First-principles data

With PET-OMAD-S (machine-learned potential), we obtain for orthorhombic BaAuSi (space group Pmma) a bulk modulus B0 of 56 GPa. Calculations on orthorhombic MgZnSiO4 (space group Imma) with PET-OMat-S+D3(BJ) (machine-learned potential) yield a bulk modulus B0 of 171 GPa. With DFT-PBEsol, we obtain for rhombohedral K2ScInCl6 (space group R-3) a bulk modulus B0 of 18 GPa. With DFT-PBEsol, we obtain for rhombohedral In3GaAlP5 (space group R3m) a bulk modulus B0 of 73 GPa.